Relaxed structures from a DFT study of F at the coincidence interface of Cu(111) with Al-terminated α-Al2O3(0001)

They can include metastable forms and reference structures, such as a clean host or a free molecule. Learned potentials proposed many of the starting structures, and made any amorphous part.

A periodic cell (Al32Cu95FO48), relaxed in r2SCAN with the first 29 atoms held:
176
Lattice="8.8491 2.1896 0 -6.3208 6.5688 0 0 0 25.072" pbc="T T T"
O 0.329 1.472 20.946
O -5.209 5.547 20.946
O 1.09 8.306 20.946
O -2.054 2.278 20.986
O 4.766 2.576 20.965
O 2.378 3.343 20.965
O -0.176 3.919 20.971
O -2.837 4.761 20.971
O 4.236 5.027 20.965
O 1.584 5.838 20.986
O -0.777 6.645 20.971
O -3.319 7.209 20.986
Al 1.89 1.812 21.514
Al 6.335 2.918 21.514
Al -1.263 5.108 21.515
Al 3.155 6.215 21.514
Cu -2.489 2.88 23.58
Cu 0.013 2.957 23.582
Cu -3.765 5.079 23.582
Cu 1.279 5.161 23.58
Cu -2.58 7.284 23.58
Cu -0.038 7.289 23.582
Cu 2.517 2.939 23.73
Cu 5.046 2.898 23.73
Cu 3.817 5.109 23.73
Cu 1.235 0.764 23.788
Cu 7.571 2.875 23.788
Cu 2.574 7.307 23.788
Cu -1.263 5.108 23.91
Cu -1.248 2.214 0.633
Cu 3.779 2.179 0.643
Cu 2.531 4.394 0.643
Cu 5.073 4.366 0.643
Cu -3.774 6.539 0.632
Cu 1.235 6.564 0.633
Cu 1.249 2.206 0.671
Cu 6.314 2.162 0.671
Cu -2.557 4.338 0.671
Cu 0.049 4.369 0.671
Cu -6.319 6.567 0.714
Cu -1.28 6.61 0.672
Cu 3.819 6.571 0.671
Cu 2.524 1.443 2.685
Cu 0.002 1.459 2.714
Cu 5.048 1.462 2.713
Cu -1.26 3.647 2.7
Cu 1.277 3.643 2.714
Cu 3.792 3.641 2.684
Cu 6.33 3.642 2.686
Cu -5.052 5.826 2.713
Cu -2.525 5.824 2.7
Cu -0.008 5.831 2.701
Cu 2.524 5.838 2.686
Cu 5.051 5.819 2.712
Cu 1.257 8.018 2.713
Cu 2.532 2.909 4.742
Cu 5.052 2.916 4.742
Cu 3.785 5.095 4.741
Cu -2.532 7.285 4.75
Cu 1.268 0.716 4.753
Cu -2.527 2.911 4.75
Cu -0.003 2.914 4.75
Cu 7.583 2.918 4.753
Cu -3.792 5.097 4.751
Cu -1.266 5.099 4.77
Cu 1.259 5.103 4.75
Cu -0.007 7.288 4.751
Cu 2.518 7.286 4.753
Cu -1.267 2.189 6.817
Cu 1.265 2.175 6.782
Cu 3.783 2.179 6.79
Cu 6.314 2.184 6.781
Cu -2.538 4.372 6.814
Cu -0.006 4.361 6.814
Cu 2.526 4.37 6.791
Cu 5.052 4.364 6.79
Cu -3.789 6.549 6.818
Cu -1.264 6.559 6.814
Cu 1.247 6.553 6.817
Cu 3.782 6.553 6.78
Cu 2.523 8.746 6.785
Cu 0.018 1.434 8.823
Cu 5.032 1.464 8.823
Cu 1.286 3.638 8.824
Cu 3.786 3.633 8.838
Cu -5.082 5.804 8.826
Cu 5.041 5.798 8.823
Cu 1.252 8.036 8.825
Cu 2.544 1.449 8.852
Cu 6.3 3.65 8.852
Cu -1.306 3.656 8.888
Cu -2.496 5.84 8.89
Cu -0.01 5.778 8.889
Cu 2.514 5.803 8.851
Cu 1.409 0.713 10.831
Cu 0.061 2.93 10.757
Cu 7.502 3.027 10.832
Cu -3.805 5.019 10.765
Cu 2.448 7.154 10.836
Cu -0.067 7.32 10.761
Cu 2.528 2.922 10.921
Cu 5.031 2.894 10.918
Cu 3.801 5.079 10.914
Cu -2.566 2.938 11.063
Cu 1.24 5.046 11.064
Cu -2.485 7.288 11.058
Cu -1.272 5.086 11.154
F 2.526 8.756 12.272
Cu -0.867 2.676 12.823
Cu 3.792 3.645 12.837
Cu -3.573 5.976 12.824
Cu 0.657 6.668 12.823
Al 4.45 1.105 13.655
Al 1.265 4.351 13.658
Al 5.667 5.486 13.657
Al 0.001 0 13.989
O 3.377 2.277 14.349
O 0.75 2.837 14.3
O 5.188 3.971 14.349
O -4.236 4.498 14.299
O 2.816 4.694 14.349
O -0.303 7.987 14.298
O -1.104 1.224 14.38
O -1.653 3.63 14.415
O 0.212 5.51 14.414
O -2.349 6.184 14.413
O -4.707 6.911 14.379
O 2.022 7.189 14.38
Al 1.905 1.847 15.299
Al 6.297 2.912 15.298
Al -1.263 5.108 15.343
Al 3.179 6.184 15.299
Al -0.651 2.561 15.644
Al 3.794 3.648 15.631
Al -3.775 5.851 15.644
Al 0.637 6.911 15.643
O 0.517 1.48 16.535
O 7.309 1.894 16.535
O 4.943 2.571 16.544
O 2.286 3.191 16.544
O 4.152 5.182 16.544
O 3.555 7.569 16.535
O 2.882 0.816 16.57
O -0.285 4.078 16.575
O 6.702 4.274 16.57
O -2.644 4.776 16.575
O 1.797 5.854 16.57
O -0.86 6.47 16.575
Al -3.161 3.285 17.476
Al 1.265 4.376 17.476
Al -6.32 6.567 17.469
Al -1.893 7.663 17.476
Al 1.903 1.822 17.91
Al 6.32 2.924 17.91
Al -1.263 5.108 17.932
Al 3.158 6.198 17.911
O -0.974 1.038 18.759
O 3.453 2.133 18.773
O 0.855 3.013 18.763
O -1.778 3.61 18.78
O 5.276 4.111 18.773
O -4.137 4.321 18.763
O 2.651 4.701 18.772
O 0.292 5.411 18.78
O -2.303 6.303 18.78
O -4.933 6.893 18.76
O 2.118 7.393 18.759
O -0.508 7.991 18.763
Al -0.634 2.553 19.805
Al 3.793 3.648 19.815
Al -3.791 5.841 19.806
Al 0.635 6.931 19.805
Al 4.433 1.101 20.044
Al 1.267 4.369 20.044
Al 5.68 5.476 20.045
Al -6.32 6.568 20.029

A periodic cell (Al32Cu95FO48), relaxed in r2SCAN with the first 29 atoms held:
176
Lattice="8.8491 2.1896 0 -6.3208 6.5688 0 0 0 25.072" pbc="T T T"
O 0.329 1.472 20.946
O -5.209 5.547 20.946
O 1.09 8.306 20.946
O -2.054 2.278 20.986
O 4.766 2.576 20.965
O 2.378 3.343 20.965
O -0.176 3.919 20.971
O -2.837 4.761 20.971
O 4.236 5.027 20.965
O 1.584 5.838 20.986
O -0.777 6.645 20.971
O -3.319 7.209 20.986
Al 1.89 1.812 21.514
Al 6.335 2.918 21.514
Al -1.263 5.108 21.515
Al 3.155 6.215 21.514
Cu -2.489 2.88 23.58
Cu 0.013 2.957 23.582
Cu -3.765 5.079 23.582
Cu 1.279 5.161 23.58
Cu -2.58 7.284 23.58
Cu -0.038 7.289 23.582
Cu 2.517 2.939 23.73
Cu 5.046 2.898 23.73
Cu 3.817 5.109 23.73
Cu 1.235 0.764 23.788
Cu 7.571 2.875 23.788
Cu 2.574 7.307 23.788
Cu -1.263 5.108 23.91
Cu -1.252 2.208 0.631
Cu 3.774 2.175 0.646
Cu 2.531 4.388 0.648
Cu 5.069 4.358 0.647
Cu -3.778 6.535 0.631
Cu 1.234 6.558 0.632
Cu 1.245 2.2 0.672
Cu 6.313 2.156 0.671
Cu -2.563 4.332 0.666
Cu 0.048 4.362 0.667
Cu -1.284 6.607 0.669
Cu 3.814 6.566 0.674
Cu 2.528 8.751 0.716
Cu -0.008 1.449 2.715
Cu 2.516 1.434 2.687
Cu 5.042 1.45 2.712
Cu -1.266 3.637 2.69
Cu 1.271 3.633 2.714
Cu 3.788 3.631 2.695
Cu 6.326 3.626 2.689
Cu -5.058 5.817 2.715
Cu -2.532 5.814 2.69
Cu -0.012 5.82 2.693
Cu 2.519 5.828 2.693
Cu 5.045 5.807 2.714
Cu 1.255 8.005 2.715
Cu -2.534 2.886 4.741
Cu -0.016 2.898 4.747
Cu 5.048 2.894 4.749
Cu -3.802 5.083 4.745
Cu -1.278 5.083 4.745
Cu -2.547 7.272 4.742
Cu -0.01 7.27 4.746
Cu 1.252 0.706 4.757
Cu 2.52 2.897 4.75
Cu 7.578 2.892 4.763
Cu 1.254 5.09 4.751
Cu 3.78 5.082 4.757
Cu 2.518 7.273 4.767
Cu -1.282 2.149 6.814
Cu 6.308 2.149 6.799
Cu 1.24 2.167 6.788
Cu 3.766 2.156 6.792
Cu -2.549 4.335 6.777
Cu -0.024 4.346 6.787
Cu 5.048 4.327 6.797
Cu 2.516 4.364 6.809
Cu -3.813 6.536 6.806
Cu -1.278 6.538 6.779
Cu 1.25 6.539 6.823
Cu 3.782 6.542 6.807
Cu 2.523 8.727 6.82
Cu 2.459 1.442 8.844
Cu 5.011 1.418 8.828
Cu -1.312 3.595 8.839
Cu 1.253 3.645 8.823
Cu 3.762 3.604 8.832
Cu 5.042 5.749 8.814
Cu -2.526 5.766 8.794
Cu -0.022 5.762 8.836
Cu -0.013 1.414 8.869
Cu 6.324 3.586 8.89
Cu -5.075 5.801 8.89
Cu 2.516 5.833 8.903
Cu 1.274 8.018 8.859
Cu 0.021 7.243 10.723
Cu 0.039 2.927 10.78
Cu 5.022 2.937 10.847
Cu -3.785 4.932 10.781
Cu -2.736 7.13 10.758
Cu 2.485 2.918 10.895
Cu -1.269 5.015 10.921
Cu 3.785 5.081 10.896
Cu 7.585 2.876 11.047
Cu 1.267 5.072 11.05
Cu 1.179 0.7 11.052
Cu -2.531 2.85 11.059
Cu 2.548 7.297 11.064
F -1.568 7.742 12.292
Cu -0.828 2.421 12.829
Cu 3.746 3.727 12.818
Cu -3.947 5.978 12.803
Cu 0.929 6.761 12.815
Al 8.838 2.189 13.65
Al 1.255 4.355 13.658
Al 5.671 5.474 13.651
Al -1.846 7.669 13.979
O 0.75 2.847 14.312
O 5.193 3.954 14.343
O -4.238 4.467 14.321
O 0.199 5.556 14.338
O -1.059 1.166 14.385
O 3.335 2.304 14.358
O -1.624 3.604 14.352
O 2.796 4.709 14.373
O -2.409 6.114 14.355
O -4.782 6.906 14.368
O 2.063 7.258 14.388
O -0.261 7.997 14.441
Al 1.875 1.838 15.302
Al 6.328 2.934 15.335
Al -1.262 5.093 15.298
Al 3.172 6.199 15.307
Al -0.633 2.556 15.63
Al 3.783 3.657 15.638
Al -3.794 5.828 15.63
Al 0.65 6.944 15.659
O 2.887 0.806 16.538
O -0.278 4.088 16.544
O 0.521 1.49 16.553
O 7.31 1.906 16.593
O 4.936 2.583 16.558
O 2.282 3.189 16.556
O 6.716 4.286 16.561
O -2.639 4.764 16.555
O 4.148 5.183 16.553
O 1.79 5.863 16.563
O -0.874 6.469 16.55
O 3.561 7.563 16.556
Al 0.01 0.003 17.471
Al 4.424 1.095 17.478
Al -3.159 3.284 17.473
Al 1.262 4.381 17.472
Al 1.898 1.832 17.91
Al 6.328 2.917 17.925
Al -1.267 5.108 17.911
Al 3.162 6.203 17.916
O -0.971 1.043 18.772
O 3.45 2.13 18.771
O 0.852 3.02 18.764
O -1.775 3.612 18.772
O 5.281 4.111 18.773
O -4.132 4.32 18.766
O 2.65 4.705 18.773
O 0.288 5.414 18.769
O -2.305 6.302 18.771
O -4.927 6.897 18.76
O 2.122 7.393 18.769
O -0.512 7.986 18.769
Al -0.634 2.556 19.806
Al 3.793 3.649 19.814
Al -3.79 5.841 19.804
Al 0.636 6.93 19.805
Al 0.001 0 20.03
Al 4.432 1.099 20.045
Al 1.266 4.37 20.043
Al 5.682 5.476 20.043

A periodic cell (Al32Cu94FO48), relaxed in r2SCAN with the first 29 atoms held:
175
Lattice="8.8491 2.1896 0 -6.3208 6.5688 0 0 0 25.072" pbc="T T T"
O 0.329 1.472 20.946
O -5.209 5.547 20.946
O 1.09 8.306 20.946
O -2.054 2.278 20.986
O 4.766 2.576 20.965
O 2.378 3.343 20.965
O -0.176 3.919 20.971
O -2.837 4.761 20.971
O 4.236 5.027 20.965
O 1.584 5.838 20.986
O -0.777 6.645 20.971
O -3.319 7.209 20.986
Al 1.89 1.812 21.514
Al 6.335 2.918 21.514
Al -1.263 5.108 21.515
Al 3.155 6.215 21.514
Cu -2.489 2.88 23.58
Cu 0.013 2.957 23.582
Cu -3.765 5.079 23.582
Cu 1.279 5.161 23.58
Cu -2.58 7.284 23.58
Cu -0.038 7.289 23.582
Cu 2.517 2.939 23.73
Cu 5.046 2.898 23.73
Cu 3.817 5.109 23.73
Cu 1.235 0.764 23.788
Cu 7.571 2.875 23.788
Cu 2.574 7.307 23.788
Cu -1.263 5.108 23.91
Cu -1.258 2.215 0.639
Cu 2.525 4.396 0.65
Cu -3.782 6.543 0.636
Cu 1.229 6.566 0.637
Cu 1.239 2.207 0.676
Cu 3.77 2.183 0.65
Cu 6.31 2.166 0.677
Cu 8.844 2.189 0.722
Cu -2.565 4.34 0.672
Cu 0.042 4.371 0.676
Cu 5.064 4.365 0.654
Cu -1.288 6.615 0.674
Cu 3.811 6.574 0.676
Cu 2.506 1.449 2.696
Cu -0.018 1.462 2.728
Cu 5.035 1.468 2.723
Cu 1.263 3.647 2.722
Cu 3.777 3.644 2.708
Cu 6.315 3.643 2.704
Cu -1.277 3.652 2.706
Cu -5.064 5.832 2.725
Cu -2.54 5.829 2.701
Cu -0.021 5.837 2.704
Cu 2.512 5.843 2.697
Cu 5.037 5.823 2.724
Cu 1.245 8.022 2.728
Cu 1.237 0.726 4.773
Cu -2.547 2.912 4.766
Cu -0.029 2.92 4.764
Cu 2.501 2.915 4.767
Cu 5.034 2.917 4.774
Cu 7.559 2.917 4.787
Cu -3.812 5.108 4.765
Cu -1.289 5.111 4.767
Cu 1.243 5.114 4.756
Cu 3.771 5.102 4.767
Cu -2.56 7.296 4.755
Cu -0.025 7.297 4.767
Cu 2.507 7.295 4.774
Cu -1.298 2.184 6.85
Cu 1.219 2.188 6.816
Cu 3.742 2.191 6.814
Cu 6.287 2.182 6.842
Cu -2.561 4.379 6.809
Cu -0.031 4.38 6.8
Cu 2.503 4.385 6.815
Cu 5.036 4.36 6.833
Cu -3.832 6.57 6.827
Cu -1.307 6.579 6.807
Cu 1.234 6.569 6.831
Cu 3.77 6.565 6.816
Cu 2.493 8.746 6.837
Cu 1.239 3.67 8.845
Cu -0.082 5.842 8.829
Cu 5.045 5.801 8.849
Cu -0.029 1.414 8.888
Cu 2.458 1.433 8.888
Cu 4.964 1.48 8.857
Cu 3.758 3.65 8.873
Cu 6.306 3.619 8.949
Cu -1.323 3.666 8.858
Cu -5.104 5.823 8.89
Cu -2.567 5.845 8.867
Cu 2.518 5.857 8.879
Cu 1.229 8.026 8.917
Cu 2.549 2.814 10.837
Cu -0.05 2.908 10.75
Cu -3.826 5.009 10.82
Cu 1.141 5.311 10.809
Cu -0.172 7.362 10.822
Cu 3.806 5.105 10.899
Cu 5.008 2.917 10.989
Cu -1.345 5.093 10.984
Cu -2.591 7.26 11.043
Cu 1.209 0.68 11.068
Cu -2.56 2.89 11.06
Cu 7.567 2.883 11.112
Cu 2.504 7.329 11.059
F 1.648 3.967 12.271
Cu -0.898 2.426 12.85
Cu 0.816 6.93 12.835
Cu -3.777 6.057 12.854
Al 0.007 0.003 13.669
Al 4.415 1.192 13.691
Al 5.611 5.429 13.694
Al 1.361 4.3 13.939
O -1.646 3.609 14.323
O 5.223 3.916 14.349
O -4.218 4.509 14.312
O 0.222 5.541 14.305
O -2.365 6.197 14.326
O -0.318 7.979 14.319
O -1.061 1.151 14.386
O 3.304 2.292 14.352
O 0.713 2.804 14.4
O 2.893 4.768 14.415
O -4.777 6.898 14.382
O 2.055 7.258 14.374
Al 1.9 1.819 15.328
Al 6.312 2.905 15.305
Al -1.261 5.109 15.255
Al 3.194 6.222 15.326
Al 3.809 3.655 15.548
Al -3.776 5.845 15.631
Al 0.637 6.93 15.628
Al -0.636 2.538 15.653
O 4.943 2.575 16.544
O -0.275 4.094 16.533
O -2.628 4.766 16.53
O -0.87 6.468 16.53
O 2.88 0.795 16.567
O 0.523 1.478 16.581
O 7.303 1.891 16.554
O 2.298 3.193 16.551
O 6.721 4.275 16.568
O 4.161 5.184 16.564
O 1.785 5.874 16.566
O 3.571 7.569 16.558
Al 4.429 1.098 17.456
Al -3.154 3.284 17.462
Al 1.274 4.379 17.464
Al 2.529 8.751 17.466
Al 1.9 1.825 17.913
Al 6.317 2.92 17.904
Al -1.258 5.111 17.89
Al 3.172 6.194 17.91
O -0.979 1.033 18.769
O 3.452 2.129 18.774
O 0.854 3.019 18.766
O -1.772 3.615 18.766
O 5.284 4.11 18.778
O -4.127 4.323 18.767
O 2.651 4.705 18.778
O 0.289 5.412 18.768
O -2.298 6.299 18.766
O -4.929 6.895 18.772
O 2.125 7.388 18.765
O -0.509 7.986 18.761
Al -0.634 2.554 19.795
Al 3.795 3.648 19.806
Al -3.787 5.841 19.796
Al 0.636 6.929 19.794
Al 4.433 1.099 20.034
Al 1.266 4.37 20.037
Al 5.683 5.477 20.035
Al -6.319 6.568 20.024

A periodic cell (Al32Cu94FO48), relaxed in r2SCAN with the first 29 atoms held:
175
Lattice="8.8491 2.1896 0 -6.3208 6.5688 0 0 0 25.072" pbc="T T T"
O 0.329 1.472 20.946
O -5.209 5.547 20.946
O 1.09 8.306 20.946
O -2.054 2.278 20.986
O 4.766 2.576 20.965
O 2.378 3.343 20.965
O -0.176 3.919 20.971
O -2.837 4.761 20.971
O 4.236 5.027 20.965
O 1.584 5.838 20.986
O -0.777 6.645 20.971
O -3.319 7.209 20.986
Al 1.89 1.812 21.514
Al 6.335 2.918 21.514
Al -1.263 5.108 21.515
Al 3.155 6.215 21.514
Cu -2.489 2.88 23.58
Cu 0.013 2.957 23.582
Cu -3.765 5.079 23.582
Cu 1.279 5.161 23.58
Cu -2.58 7.284 23.58
Cu -0.038 7.289 23.582
Cu 2.517 2.939 23.73
Cu 5.046 2.898 23.73
Cu 3.817 5.109 23.73
Cu 1.235 0.764 23.788
Cu 7.571 2.875 23.788
Cu 2.574 7.307 23.788
Cu -1.263 5.108 23.91
Cu -1.22 2.225 0.64
Cu -3.747 6.555 0.641
Cu 1.264 6.577 0.646
Cu 0.028 0.009 0.725
Cu 1.277 2.215 0.684
Cu 3.803 2.195 0.658
Cu 6.341 2.175 0.685
Cu -2.532 4.351 0.686
Cu 0.077 4.382 0.673
Cu 2.561 4.403 0.658
Cu 5.1 4.378 0.652
Cu -1.252 6.623 0.676
Cu 3.846 6.585 0.679
Cu 0.053 1.48 2.734
Cu 2.574 1.467 2.709
Cu 5.099 1.483 2.732
Cu -1.207 3.671 2.711
Cu 1.329 3.666 2.73
Cu 3.846 3.665 2.713
Cu 6.382 3.662 2.706
Cu -2.473 5.849 2.715
Cu 5.102 5.842 2.736
Cu -4.999 5.851 2.731
Cu 0.045 5.854 2.711
Cu 2.577 5.862 2.708
Cu 1.311 8.04 2.736
Cu 1.34 0.753 4.789
Cu -2.449 2.94 4.771
Cu 0.071 2.947 4.776
Cu 2.604 2.946 4.777
Cu 5.13 2.946 4.777
Cu 7.663 2.948 4.787
Cu -3.717 5.135 4.777
Cu -1.19 5.136 4.779
Cu 1.338 5.139 4.774
Cu 3.863 5.134 4.782
Cu -2.462 7.323 4.78
Cu 0.072 7.321 4.774
Cu 2.602 7.324 4.789
Cu 0.1 0.034 6.849
Cu 1.357 2.223 6.826
Cu 3.871 2.224 6.84
Cu 6.422 2.221 6.822
Cu -2.434 4.413 6.819
Cu 0.092 4.408 6.827
Cu 2.626 4.425 6.839
Cu 5.158 4.397 6.828
Cu -1.165 6.607 6.826
Cu 1.361 6.601 6.849
Cu 3.888 6.606 6.838
Cu -1.17 2.223 6.86
Cu -3.695 6.601 6.861
Cu 5.183 5.839 8.837
Cu 0.131 1.495 8.908
Cu 2.64 1.491 8.945
Cu 5.147 1.518 8.855
Cu -1.177 3.694 8.899
Cu 1.387 3.705 8.854
Cu 3.907 3.69 8.885
Cu 6.455 3.663 8.936
Cu -4.942 5.88 8.917
Cu -2.373 5.901 8.888
Cu 0.116 5.853 8.881
Cu 2.652 5.905 8.943
Cu 1.405 8.087 8.89
Cu -3.612 5.061 10.767
Cu 0.121 7.385 10.758
Cu 0.194 2.997 10.851
Cu 2.618 3.032 10.896
Cu 5.163 3.001 10.933
Cu 1.395 0.762 11.011
Cu -1.091 5.112 10.975
Cu 3.956 5.184 10.968
Cu -2.39 2.952 11.059
Cu 7.733 2.959 11.069
Cu 1.41 5.178 11.061
Cu 2.694 7.393 11.167
F -1.879 7.517 12.055
Cu 3.783 3.735 12.843
Cu -4.134 5.844 12.82
Cu 0.896 6.784 12.832
Cu -0.796 2.467 12.853
Al 1.246 4.347 13.645
Al 5.665 5.475 13.645
Al 8.802 2.183 13.657
Al -1.897 7.624 13.773
O 3.337 2.278 14.317
O 0.739 2.839 14.307
O 5.179 3.961 14.344
O -4.255 4.445 14.342
O 0.185 5.54 14.332
O -2.433 6.105 14.343
O -0.32 7.981 14.338
O -1.089 1.166 14.373
O -1.636 3.599 14.358
O 2.78 4.699 14.372
O -4.812 6.893 14.368
O 2.037 7.252 14.405
Al 1.876 1.826 15.285
Al 6.295 2.904 15.302
Al -1.285 5.098 15.291
Al 3.149 6.187 15.321
Al -0.652 2.546 15.636
Al 3.773 3.642 15.628
Al -3.803 5.825 15.627
Al 0.62 6.928 15.634
O 2.87 0.801 16.535
O 0.508 1.481 16.545
O 4.925 2.568 16.54
O 2.271 3.179 16.541
O -0.292 4.082 16.542
O -0.887 6.463 16.54
O 7.287 1.892 16.559
O 6.695 4.271 16.552
O -2.652 4.758 16.554
O 4.13 5.169 16.556
O 1.77 5.858 16.561
O 3.55 7.554 16.559
Al 1.253 4.373 17.465
Al 5.678 5.466 17.468
Al -1.908 7.656 17.465
Al 2.52 8.752 17.458
Al 1.889 1.822 17.902
Al 6.315 2.914 17.91
Al -1.274 5.102 17.906
Al 3.154 6.198 17.916
O -0.98 1.036 18.761
O 3.443 2.126 18.765
O 0.847 3.014 18.759
O -1.781 3.606 18.769
O 5.274 4.106 18.77
O -4.139 4.316 18.766
O 2.642 4.699 18.77
O 0.28 5.409 18.768
O -2.31 6.298 18.767
O -4.936 6.891 18.757
O 2.112 7.39 18.764
O -0.518 7.982 18.76
Al -0.637 2.553 19.801
Al 3.79 3.647 19.811
Al -3.793 5.839 19.801
Al 0.631 6.928 19.802
Al 4.431 1.099 20.04
Al 8.849 2.189 20.025
Al 1.264 4.369 20.04
Al 5.68 5.475 20.041

A periodic cell (Al32Cu94FO48), relaxed in r2SCAN with the first 29 atoms held:
175
Lattice="8.8491 2.1896 0 -6.3208 6.5688 0 0 0 25.072" pbc="T T T"
O 0.329 1.472 20.946
O -5.209 5.547 20.946
O 1.09 8.306 20.946
O -2.054 2.278 20.986
O 4.766 2.576 20.965
O 2.378 3.343 20.965
O -0.176 3.919 20.971
O -2.837 4.761 20.971
O 4.236 5.027 20.965
O 1.584 5.838 20.986
O -0.777 6.645 20.971
O -3.319 7.209 20.986
Al 1.89 1.812 21.514
Al 6.335 2.918 21.514
Al -1.263 5.108 21.515
Al 3.155 6.215 21.514
Cu -2.489 2.88 23.58
Cu 0.013 2.957 23.582
Cu -3.765 5.079 23.582
Cu 1.279 5.161 23.58
Cu -2.58 7.284 23.58
Cu -0.038 7.289 23.582
Cu 2.517 2.939 23.73
Cu 5.046 2.898 23.73
Cu 3.817 5.109 23.73
Cu 1.235 0.764 23.788
Cu 7.571 2.875 23.788
Cu 2.574 7.307 23.788
Cu -1.263 5.108 23.91
Cu -1.212 2.212 0.638
Cu 5.11 4.363 0.647
Cu -3.737 6.541 0.631
Cu 1.273 6.563 0.639
Cu 1.285 2.202 0.681
Cu 3.811 2.177 0.652
Cu 6.349 2.162 0.68
Cu -2.522 4.336 0.678
Cu 0.086 4.369 0.667
Cu 2.571 4.39 0.654
Cu -6.286 6.565 0.722
Cu -1.24 6.611 0.677
Cu 3.855 6.572 0.669
Cu 2.589 1.439 2.701
Cu 0.066 1.455 2.731
Cu 5.119 1.462 2.73
Cu -1.19 3.648 2.703
Cu 1.347 3.64 2.723
Cu 3.867 3.636 2.703
Cu 6.399 3.636 2.706
Cu -4.981 5.826 2.716
Cu -2.454 5.825 2.7
Cu 0.067 5.83 2.704
Cu 2.597 5.838 2.695
Cu 5.121 5.816 2.718
Cu 1.327 8.015 2.73
Cu -3.685 5.099 4.749
Cu 1.355 0.709 4.774
Cu -2.424 2.907 4.758
Cu 0.094 2.912 4.763
Cu 2.635 2.901 4.763
Cu 5.16 2.906 4.788
Cu 7.68 2.905 4.793
Cu -1.159 5.106 4.765
Cu 1.369 5.104 4.759
Cu 3.895 5.093 4.753
Cu -2.433 7.287 4.764
Cu 0.098 7.288 4.772
Cu 2.627 7.287 4.77
Cu -1.142 2.175 6.84
Cu 1.385 2.17 6.795
Cu 3.919 2.169 6.847
Cu -2.391 4.375 6.797
Cu 0.132 4.37 6.806
Cu 2.673 4.366 6.8
Cu 5.199 4.36 6.821
Cu -3.668 6.558 6.816
Cu -1.135 6.571 6.825
Cu 1.392 6.56 6.832
Cu 3.941 6.561 6.788
Cu 6.451 2.162 6.868
Cu -6.204 6.538 6.852
Cu 1.439 3.631 8.814
Cu 5.25 5.801 8.836
Cu 2.763 5.862 8.816
Cu 0.159 1.412 8.861
Cu 2.663 1.428 8.891
Cu 5.198 1.44 8.945
Cu -1.124 3.647 8.858
Cu 3.971 3.635 8.868
Cu 6.489 3.604 8.935
Cu -4.891 5.825 8.876
Cu -2.37 5.847 8.854
Cu 0.135 5.828 8.861
Cu 1.429 7.992 8.973
Cu 1.592 5.252 10.696
Cu 0.183 2.863 10.76
Cu -3.582 5.017 10.815
Cu 2.738 2.885 10.851
Cu -1.139 5.121 10.904
Cu 4.051 5.085 10.938
Cu 1.435 0.719 11.014
Cu -2.348 2.884 11.01
Cu 5.235 2.867 11.019
Cu 0.166 7.309 10.988
Cu 7.793 2.888 11.065
Cu -2.376 7.27 11.095
Cu 2.786 7.354 11.068
F 0.855 4.396 12.28
Cu -0.84 2.381 12.838
Cu 3.84 3.611 12.848
Cu -3.837 6.042 12.845
Al 5.662 5.487 13.667
Al -1.839 7.648 13.696
Al 2.447 8.695 13.684
Al 1.19 4.426 13.962
O 3.355 2.258 14.324
O -1.626 3.613 14.333
O -4.245 4.486 14.305
O 2.833 4.693 14.337
O 2.027 7.19 14.333
O -0.334 8.042 14.349
O -1.077 1.161 14.392
O 0.733 2.834 14.378
O 5.187 3.982 14.364
O 0.102 5.602 14.428
O -2.429 6.162 14.355
O -4.832 6.897 14.35
Al 1.881 1.816 15.289
Al 6.295 2.915 15.316
Al -1.309 5.113 15.324
Al 3.149 6.211 15.284
Al 0.603 6.944 15.549
Al -0.643 2.543 15.646
Al 3.783 3.649 15.635
Al -3.82 5.84 15.627
O 2.863 0.806 16.543
O 2.273 3.19 16.538
O -2.669 4.767 16.548
O 4.133 5.186 16.545
O 1.767 5.856 16.535
O 3.544 7.561 16.55
O 0.511 1.478 16.566
O 7.284 1.891 16.553
O 4.922 2.589 16.567
O -0.31 4.076 16.571
O 6.699 4.281 16.559
O -0.895 6.476 16.572
Al 4.411 1.095 17.463
Al 1.249 4.385 17.463
Al 5.676 5.473 17.467
Al 2.51 8.749 17.454
Al 1.882 1.822 17.902
Al 6.312 2.914 17.908
Al -1.271 5.118 17.911
Al 3.149 6.199 17.893
O -0.985 1.037 18.766
O 3.437 2.128 18.77
O 0.848 3.018 18.766
O -1.785 3.616 18.774
O 5.275 4.111 18.774
O -4.146 4.318 18.764
O 2.643 4.704 18.767
O 0.283 5.413 18.778
O -2.315 6.301 18.777
O -4.939 6.891 18.763
O 2.111 7.389 18.761
O -0.52 7.989 18.772
Al -0.638 2.555 19.795
Al 3.79 3.648 19.803
Al -3.795 5.839 19.796
Al 0.631 6.931 19.796
Al 4.429 1.099 20.037
Al 8.849 2.189 20.02
Al 1.265 4.37 20.036
Al 5.679 5.477 20.037
